1. freestanding ZrO2 membrane with (011) faces and 8 cation layers, derived from the polar oIII polymorph (Pca2_1), polar axis c, at +3% biaxial strain, bare, faces named by its polarization as cut: r2SCAN+rVV10 (remark: not checked against measurements; the film left that phase as it relaxed, and what it became depends on the search; the k-mesh can miss a band edge) surface ionization energy at the positive end of the polarization 6.31 eV, IP (P⁻ surface) 6.31 eV, electron affinity of the positive polar surface 2.05 eV, EA of the negatively polarized surface 2.05 eV, calculated energy gap (counting any surface states) 4.26 eV
2. a free-standing (100) film of 6 cation layers cut from monoclinic (P21/c) HfO2, bare: one-shot HSE06 on r2SCAN+rVV10 orbitals and geometries (remark: this method missed its lab check; the k-mesh can miss a band edge) ionisation energy from the bulk band edge (mean of both faces) 8.67 eV